crystal	space group	case	functional	result
half-Heusler PdYSb	-	-	r2SCAN	G 48 GPa; Young's modulus 123 GPa
Bi2TeO6	Cmce	-	HSE06	computed energy gap 2.84 eV
Cu5S4	I-42m, no. 121	(101) face	RPBE	E_surf 0.24 J/m²
In31AgTe16Se32	P1, no. 1	nonmagnetic calculation	r2SCAN+rVV10	ΔHf -0.54 eV atom⁻¹
Ag2CdSiSeS3	P1	(100) surface	r2SCAN	E_surf 0.36 J/m²
rubidium fluosilicate (Rb2SiF6)	Fm-3m, no. 225	-	r2SCAN+rVV10, averaged at 300 K	mean hole effective mass mh* 16.62 m₀
ZrCuSi2	P4/nmm	-	r2SCAN	cell volume per atom 15.5 Å3/atom
Nb3TaIn4Bi8O28	P2/m, no. 10	-	HSE06	computed energy gap 3.16 eV